MnFe2Co3Si6 (C2/m); PBEsol; cell volume per atom: 10 Å³ per atom